Simulation summary

Q: What does harmonic transition-state theory on optB88-vdW//rev-vdW-DF2 give for the reaction Ru(hfac)2(CO)2* → Ru(hfac)2(CO)* + CO* on Ru(0001) precovered with 3.8 CO per nm² (1.59 nm² cell, hfac: hexafluoroacetylacetonate) (remark: the same calculation in rev-vdW-DF2 missed its lab check on clean surfaces' barriers; any barrier to entering the layer is left out; may be too fast, as any rise to the separated fragments isn't counted)?
A: The log10(sr) at 300 °C, with sr the reactive sticking coefficient without blocking by the layer is 0.0.

Task: estimate the harmonic transition-state theory on r²SCAN+rVV10//rev-vdW-DF2 result for IrF6(a) → IrF5(a) + F(a) on the Ir(211) surface with a preadsorbed fluorine density of 11.0 atoms/nm² (1.09 nm² surface supercell) (remark: the same calculation in rev-vdW-DF2 missed its lab check on clean surfaces' barriers; the barrier may be too high, as the path starts above the reactants' lowest state; the layer rearranges into a higher form than its reference, and a lower one may exist; a lower path, on which other bonds change too, may exist; may be too fast, as any rise to the separated fragments isn't counted).
Answer: log10(sr) at 300 °C, with sr the reactive sticking coefficient without blocking by the layer -1.7

Task: estimate the harmonic transition-state theory on optB88-vdW//rev-vdW-DF2 result for HCOOH(ads) → COOH(ads) + H(ads) on Mo(321) at a Br precoverage of 6.3 nm⁻² (1.11 nm² surface supercell) (remark: the same calculation in rev-vdW-DF2 missed its lab check on clean surfaces' barriers; any barrier to entering the layer is left out).
Answer: log10(sr) at 300 °C, with sr the reactive sticking coefficient without blocking by the layer -1.1

Q: What does harmonic transition-state theory on optB88-vdW//rev-vdW-DF2 give for the decomposition of surface-bound HCHO to surface-bound HCO and H on Rh(111) with 9.9 coadsorbed CO per nm² (1.01 nm² surface supercell) (remark: the same calculation in rev-vdW-DF2 missed its lab check on clean surfaces' barriers; the barrier may be too high, as the path starts above the reactants' lowest state; any barrier to entering the layer is left out)?
A: The log10(sr) at 300 °C, with sr the reactive sticking coefficient without blocking by the layer is -2.6.

Task: estimate the harmonic transition-state theory on optB88-vdW//rev-vdW-DF2 result for the reaction SiH3N(CH3)2* → N(CH3)2* + SiH3* on Si-terminated tetragonal MoSi2(112) precovered with 19.4 Mo per nm² (1.24 nm² cell) (remark: the same calculation in rev-vdW-DF2 missed its lab check on clean surfaces' barriers; the barrier may be too high, as the path starts above the reactants' lowest state; the surface itself rearranges; the layer rearranges into a higher form than its reference, and a lower one may exist; may be too fast, as any rise to the separated fragments isn't counted).
Answer: log10 of the probability of reaction per surface impingement from the gas at 300 °C 0.0

Task: estimate the harmonic transition-state theory on optB88-vdW//rev-vdW-DF2 result for the reaction Ni(iPr-dad)2* → Ni(CH3CH(CH3)NCHCHNC(CH3)CH3)(iPr-dad)* + H* on Ni/Si-terminated NiSi(111) precovered with 3.9 I per nm² (1.54 nm² cell, iPr-dad: 1,4-diisopropyl-1,4-diazabutadiene) (remark: the same calculation in rev-vdW-DF2 missed its lab check on clean surfaces' barriers; any barrier to entering the layer is left out; may be too fast, as any rise to the separated fragments isn't counted).
Answer: log10(sr) at 300 °C, with sr the reactive sticking coefficient without blocking by the layer -0.1